{"formula": "Pt3S2Se4", "sg": "P3m1", "xc": "rVV10", "volumetric mass density [g/cc]": 8.549, "mean nearest-neighbour (NN) spacing [Å]": 2.520, "a-axis length [Å]": 3.757, "cell parameter along the c axis [Å]": 15.34, "average Pt-site bond length (6 nearest neighbors) [Å]": 2.527}
{"formula": "TaRu", "sg": "P4/nmm", "xc": "r2SCAN meta-GGA", "volumetric mass density [g/cc]": 14.67, "mean nearest-neighbour (NN) spacing [Å]": 2.618, "a-axis length [Å]": 3.151, "cell parameter along the c axis [Å]": 6.430, "average Ta-site bond length (8 nearest neighbors) [Å]": 2.749, "experiment": "TaRu (L1_0, P4/mmm): density = 14.83 g/cm³"}
{"formula": "hexagonal Sc3C", "sg": "P63/mcm, #193", "xc": "r2SCAN meta-GGA", "volumetric mass density [g/cc]": 2.942, "mean nearest-neighbour (NN) spacing [Å]": 2.249, "a-axis length [Å]": 5.800, "cell parameter along the c axis [Å]": 5.690, "average C-site bond length (6 nearest neighbors) [Å]": 2.249}
{"formula": "Al5N2PSbAs", "sg": "Cm", "xc": "DFT (PBEsol)", "volumetric mass density [g/cc]": 3.951, "mean nearest-neighbour (NN) spacing [Å]": 2.122, "a-axis length [Å]": 20.68, "b-axis lattice constant [Å]": 3.341, "cell parameter along the c axis [Å]": 4.880, "angle β between the conventional lattice vectors a and c [°]": 103.2}
{"formula": "orthorhombic BaMgO2", "sg": "Cmcm, #63", "xc": "r2SCAN meta-GGA", "volumetric mass density [g/cc]": 5.109, "mean nearest-neighbour (NN) spacing [Å]": 2.174, "a-axis length [Å]": 3.484, "b-axis lattice constant [Å]": 12.07, "cell parameter along the c axis [Å]": 5.985, "average O-site bond length (2 nearest neighbors) [Å]": 1.987}
{"formula": "tetragonal Cs3AuBr2", "sg": "I4/mmm, #139", "xc": "HSE06 hybrid DFT", "volumetric mass density [g/cc]": 4.167, "mean nearest-neighbour (NN) spacing [Å]": 3.671, "a-axis length [Å]": 5.215, "cell parameter along the c axis [Å]": 22.14, "average Br-site bond length (6 nearest neighbors) [Å]": 3.684}
{"formula": "tetragonal Zr8Fe3Ge", "sg": "P422, #89", "xc": "r2SCAN meta-GGA", "volumetric mass density [g/cc]": 6.915, "mean nearest-neighbour (NN) spacing [Å]": 2.735, "a-axis length [Å]": 6.628, "cell parameter along the c axis [Å]": 5.303, "average Fe-site bond length (10 nearest neighbors) [Å]": 2.772}
{"formula": "rhombohedral Pb3Si5Ge8", "sg": "R3m, #160", "xc": "r2SCAN meta-GGA", "volumetric mass density [g/cc]": 5.599, "mean nearest-neighbour (NN) spacing [Å]": 2.456, "a-axis length [Å]": 4.108, "cell parameter along the c axis [Å]": 81.78, "average Pb-site bond length (4 nearest neighbors) [Å]": 2.657}